Cd$_{2}$Na$_{2}$O$_{6}$Te (C2/m, No. 12)
functional: r²SCAN shifted to the HSE06 gap
refractive index at long wavelengths: 1.81
electronic permittivity: 3.29
refractive index at 589 nm: 1.85
birefringence at long wavelengths: 0.084
birefringence at 589 nm: 0.092
Abbe number: 31